ordered K0.5Li0.5CdBi (Amm2) by r2SCAN => ΔHf -0.34 eV atom⁻¹
PTeCl (P6_3mc) by r2SCAN+D4 => net magnetization 0.00 μB per atom
NaCaY2F9 (P6_3) by r2SCAN0 => calculated band-gap energy 11.56 eV
Ba2AgNbO6 (Fm-3m) by r2SCAN => largest site-resolved magnetic moment 0.63 μB, magnetization 0.00 T, energy gain of the FM state over the most stable alternative spin configuration -105 meV per magnetic atom
Co2TiTa2Te4 (P-3m1) by r2SCAN+rVV10 => volumetric mass density 8.92 g/cm3, energy relative to competing phases 157 meV atom⁻¹, E_coh per atom 4.96 eV atom⁻¹, total density of states (TDOS) at EF 0.42 per eV per atom
α-Zn3(PO4)2 (C2/c) by r2SCAN => ΔHf -2.13 eV atom⁻¹ [expt.: Zn3(PO4)2 (phase not stated): formation enthalpy -2892 kJ/mol (298 K)]
Bi2SnSe4 (R-3m) by HSE06 => calculated band-gap energy 0.74 eV
CaNiSn (P4/nmm) by r2SCAN => ΔHf -0.49 eV atom⁻¹